crystal  space group  case  method  remark  result
FeCo₂AlC  P4/mmm  -  PBEsol+SOC  -  net magnetization 0.21 μ_B/atom
HfTiRuPtSb₂  Cc  -  DFT (PBEsol)  -  bulk modulus K 157 GPa
low-pressure Mg₃BN₃  -  +1% equibiaxial strain in (112̄0), other strain components zero  hybrid DFT (HSE06)  -  calculated bandgap energy 2.58 eV
MgZnO2  I41/amd  -2.25% biaxial strain in the (001) plane  rigid-ion Morse (force field)  -  strain-induced change in total energy 11.02 meV/atom; average in-plane stress (tensile positive) -8.976 GPa
ZrPtZn2  F-43m  -  DFT (r2SCAN)  -  electronic DOS in a window of about ±0.2 eV centered on the Fermi energy 0.383 states/eV per atom; Fermi-surface average of vF 3.757 10⁵ m/s; Drude plasma energy ħω_p averaged over directions 2.914 eV; mean ρ0 × λ over crystal directions 23.32 10⁻¹⁶ Ω m²
IrSF  P3m1  -  GW (G0W0@r²SCAN)  -  calculated bandgap energy 2.50 eV
PtGeS  P213  -  PET-MAD-S 1.6 (machine-learned potential)  -  G_Hill 76.86 GPa; Young's modulus E in the Hill approximation 195.7 GPa; c11 273.9 GPa; c12 78.42 GPa; c44 65.40 GPa; frequency of the highest optical mode at Γ in the computed cell 332.6 cm^-1
Ba₂ZnSbO₆  Fm3̄m  -  SevenNet-0 (machine-learned potential)  -  G_Hill 30.81 GPa; Young's modulus E in the Hill approximation 83.98 GPa; c11 116.6 GPa; c12 94.74 GPa; c44 59.75 GPa; Poisson's ratio νH in the Hill approximation 0.363
CsRbZnTe  F-43m  -  DFT (PBEsol)  -  direction-averaged hole mass mh (harmonic mean) 0.791 mₑ; G_Hill 6.95 GPa; Young's modulus E in the Hill approximation 17.87 GPa; c11 18.75 GPa; c12 11.52 GPa
Ti3Ru2In3  P-62m  -  r²SCAN+D3(BJ)+SOC  -  formation energy from the elements -0.42 eV per atom
Bi2CrInO6  R3  -  DFT (PBEsol)  -  formation energy from the elements -1.50 eV per atom
ordered AlP₀.₆Sb₀.₄  R3m  -  PET-OMat-S (machine-learned potential)  -  bulk modulus K 63 GPa
ScPdCu₂Ni₂  Imm2  -  PET-OMat-S (machine-learned potential)  -  formation energy from the elements -0.37 eV per atom
KTaO3  Pm-3m  started as P4mm  DFT (r2SCAN)  doubtful  lowest optical phonon frequency at Γ (imaginary shown as negative) 47.23 cm^-1
Au₃AsTe₄  I4̄2m  -  PET-OMAD-S (machine-learned potential)  without LO-TO splitting  highest-frequency Γ mode without LO–TO splitting 176 cm^-1
Sb₄AlNAs₄  I4̄  -  PET-OMAD-S (machine-learned potential)  -  lowest optical phonon frequency at Γ (imaginary shown as negative) 42.37 cm^-1
Zn₃SSe₂  I4̄m2  biaxial ε∥ = +2.4%, (001) plane  evGW0@r²SCAN  -  calculated bandgap energy 2.81 eV
Be5S4Te  I-4m2  -  DFT-LDA  -  direction-averaged hole mass mh (harmonic mean) 0.448 mₑ; G_Hill 61.86 GPa; Young's modulus E in the Hill approximation 151.6 GPa; c11 187.8 GPa; c12 28.60 GPa
Pb₂CuAuO₄  P4/mmm  at the lattice parameters of Ba₂CuAuO₄  optB86b-vdW  -  electronic DOS in a window of about ±0.2 eV centered on the Fermi energy 0.532 states/eV per atom
V₃C₄  Immm  -  DFT (r2SCAN)  -  volume per atom 8.0 Å^3/atom
Tl₄IrO₄  C2/m  -  DFT (r2SCAN)  doubtful: two programs disagree under PBEsol  calculated bandgap energy 0.00 eV
FrLuSe₂  R3̄m  biaxial ε∥ = +0.8%, (101̄0) plane  r²SCAN+SOC  -  volume per atom 32.3 Å^3/atom
BaGa  R3̄m  [112̄0] axis strained uniaxially by -1.5%  DFT (r2SCAN)  -  strain-induced change in total energy 1.412 meV/atom; σ_uniaxial (tensile > 0) -0.751 GPa
HfTaSi2O7  C2  -  CHGNet 0.3.0 (machine-learned potential)  without LO-TO splitting  highest-frequency Γ mode without LO–TO splitting 1055 cm^-1